crystal & symmetry & functional & V/N [A^3/atom] \\
\hline
PbCd4Se5 & I-4 & r2SCAN+SOC & 30.8 \\
ordered BaS0.5Te0.5 & P4/mmm & PET-MAD-S 1.6 (machine-learned potential) & 38.5 \\